Computed values

Compound & Case & Functional & Result \\
\hline
second transition state in the aqueous cleavage of the Si-Si bond of SiF3-SiH3 (a cluster model of silicon) by acid hydrolysis with H3O⁺ & 3 further explicit waters, etchant at 1 mol/L, associative path; at this point: Si-Si breaks and H transfer & B3LYP-D4/C-PCM & Si–Si(leaving group) distance 3.131 angstrom; modulus of the imaginary frequency ω$_i$ 207 cm-1 \\
intermediate 1 in the cleavage of the Si-Si bond of SiH$_2$(SiH$_3$)-SiH$_3$, a cluster model of silicon, by OH⁻ in water & 6 further explicit waters, etchant at 1 mol/L, associative path; at this point: adduct & B3LYP-D4/C-PCM & Si–Si(leaving group) distance 2.527 angstrom; d(Si–O) of the new bond 1.864 angstrom; angle between the newly bound group and the leaving group at the reaction center 174 degrees \\
intermediate in the aqueous cleavage of the Si-Si bond of SiF3-Si(OH)3 (a cluster model of silicon) by OH⁻ & 3 further explicit waters, etchant at 1 mol/L, associative path; at this point: adduct & B3LYP-D4/C-PCM & Si–Si(leaving group) distance 2.346 angstrom; d(Si–O) of the new bond 1.691 angstrom; angle between the newly bound group and the leaving group at the reaction center 123 degrees \\
the second transition state in the aqueous cleavage of the Si-Si bond of SiHF2-SiH3 (a cluster model of silicon) by water (helped by NH3) & 3 further explicit waters, etchant at 1 mol/L, associative path; at this point: Si-Si breaks & B3LYP-D4/C-PCM & Si–Si(leaving group) distance 3.102 angstrom; modulus of the imaginary frequency ω$_i$ 102 cm-1 \\
first intermediate in the aqueous cleavage of the Si-Si bond of SiH(OH)2-SiH3 (a cluster model of silicon) by water (helped by NH3) & 3 further explicit waters, etchant at 1 mol/L, associative path; at this point: adduct & B3LYP-D4/C-PCM & Si–Si(leaving group) distance 2.360 angstrom \\